With B3PW91, we obtain for Y$_2$O$_2$Te (space group I4/mmm, tetragonal) (-0.8% biaxial strain in the (110) plane) a calculated E$_g$ (direct) of 3.540 eV.
With HSE06 hybrid DFT, we obtain for moncheite (PtTe$_2$) (-0.8% biaxial strain in the (0001) plane) a frequency of the lowest Γ-point optical mode (negative values denote imaginary frequencies) of 120.3 cm⁻¹.
Calculations on Ba$_2$MgS$_3$ (space group Immm, orthorhombic) with DFT (PBEsol) yield a frequency of the lowest Γ-point optical mode (negative values denote imaginary frequencies) of -149.1 cm⁻¹.
Calculations on Ti$_6$Mo$_2$Cu$_3$Ni (space group I4mm, tetragonal) with EAM (force field) yield a bulk modulus B$_0$ of 129 GPa.
With TM, we obtain for Hf2MoAg (space group P4/mmm) an E$_f$ of -0.10 eV atom⁻¹.
Calculations on HfTaCu (space group P4/mmm) with HSE12+SOC yield an electronic density of states near the Fermi level (within about 0.2 eV) of 0.632 states/eV per atom.
With r2SCAN+rVV10, we obtain for NbAsO$_5$ (space group P4/n, tetragonal) an atomic volume of 12.3 Å³ per atom.
Calculations on Ga2Al2Bi3Sb (space group C2) with PET-MAD-S 1.6 (machine-learned potential) yield a modulus of rigidity (Hill average) of 24.87 GPa, a modulus of elasticity (Hill average) of 63.02 GPa, a highest Γ-point phonon frequency of the simulation cell of 300.2 cm⁻¹, an alloy formation enthalpy from the I$\bar{4}$2d parent compounds GaAlBi$_2$ and GaAlSb$_2$ of 3.923 meV atom⁻¹, a Poisson's ratio from the Hill-averaged bulk and shear moduli of 0.267 and a longitudinal wave speed c$_L$ in a polycrystal of 3.547 km s⁻¹.
Calculations on VTlF$_3$ (space group Pm$\bar{3}$m, cubic) with AM05 yield an atomic volume of 14.5 Å³ per atom.
Calculations on Ag$_2$CdO$_4$ (space group I4$_1$/a, tetragonal) with SevenNet-0 (machine-learned potential) yield an E$_f$ of -0.34 eV atom⁻¹.
Calculations on Ba$_2$LaNdN$_2$ (space group P4mm, tetragonal) with HSE12 yield a calculated bandgap of 0.00 eV.
Calculations on Zr2PdZn (space group P4/mmm) with rev-vdW-DF2 yield an atomic volume of 18.4 Å³ per atom.
Calculations on ZrPdAl (space group P6$_3$/mmc, hexagonal) with DFT (PBEsol) yield a bulk resistivity × MFP, c direction of 9.776 10⁻¹⁶ Ω m².
With DFT (PBEsol), we obtain for CaO$_2$ (space group Pna2$_1$, orthorhombic) (-1% biaxial strain in the (001) plane) (remark: without LO-TO splitting) a maximum zone-center phonon frequency (no LO-TO splitting) of 885 cm⁻¹.
Calculations on Zn$_2$SnO$_4$ (space group I$\bar{4}$2d, tetragonal) with DFT (PBEsol) yield an E$_f$ of -1.45 eV atom⁻¹.
With DFT (PBEsol), we obtain for LiAgIn$_2$Se$_2$S$_2$ (space group C2, monoclinic) (remark: doubtful) a static dielectric constant ε$_0$ of 10.1.
Calculations on Mg4Pd3In (space group P4/mmm) with PET-OMAD-S (machine-learned potential) (remark: doubtful: it relaxed to a cell whose proportions differ from the given one's by over 8%) yield an atomic volume of 16.9 Å³ per atom.
With N12, we obtain for IrCd2 (space group Fm-3m) a bulk modulus B$_0$ of 100 GPa.
With r2SCAN+D3(BJ), we obtain for SnPt2S2TeSe3 (space group Cm) a highest Γ-point phonon frequency of the simulation cell of 299.4 cm⁻¹ and an alloy formation enthalpy from the C2/m parent compounds SnPt$_2$S$_2$Se$_4$ and SnPt$_2$S$_2$Te$_4$ of -6.978 meV atom⁻¹.
With revTPSS, we obtain for MgCd$_3$Te$_4$ (space group R3m, rhombohedral) a calculated E$_g$ (direct) of 1.175 eV.
With PET-OMat-S (machine-learned potential), we obtain for BaMg$_2$O$_3$ (space group Immm, orthorhombic) (-0.8% biaxial strain in the (100) plane) a mean phonon thermal conductivity κ$_{ph}$ at a temperature of 300 K of 8.262 W/(m K) and an orientation-averaged phonon thermal conductivity at 300 K for isotopically pure material of 8.411 W/(m K).
Calculations on Cs$_2$CdO$_2$ (space group I4/mmm, tetragonal) with HSE06 hybrid DFT yield a calculated bandgap of 3.02 eV.
Calculations on K$_3$InI$_4$ (space group I4/mmm, tetragonal) with SevenNet-0 (machine-learned potential) yield an atomic volume of 46.6 Å³ per atom.
Calculations on Ga$_2$SnGeSe$_2$ (space group Cm, monoclinic) with optB86b-vdW yield a calculated bandgap of 0.00 eV.